S1 Sb2 Se1 Te1(010) slab (#11), slab thickness = 8.1 Å | DFT (PBEsol) | E_vac − E_VBM 4.98 eV
Au1 Cs3 Cu2 N6 Zr3 (#21) | DFT (PBE) | formation enthalpy -0.46 eV/atom
Al2 Cu1 (#164) | DFT (PBEsol) | lattice constant a 2.843 Å | c 6.159 Å
B4 C4 Hg1 Mg1 (#10), point defect V_C^0 (site 1 of 2), pure-element reservoirs, 40-atom supercell | DFT (PBE) (remark: doubtful) | energy of formation -0.17 eV
Nb1 Ti3 (#139) | DFT (PBEsol) (remark: doubtful) | average Fermi velocity 2.333 10⁵ m/s
S1 Se1 W1 (#156), point defect Cl_Se (site 2 of 4), site fraction 1/12 | PBE+D3(BJ) | substitutional energy 0.84 eV
Cd1 Hg3 S3 Te3 Zn2 (#8) | Stillinger-Weber (force field) | mean atomic volume 27.4 Å³/atom
Hf1 Si8 Ti2 Zr1 (#8) | DFT (r2SCAN) | lattice constant a 7.197 Å | unit-cell edge length b 7.211 Å | c 7.321 Å | interaxial angle β in the conventional cell 104.2 deg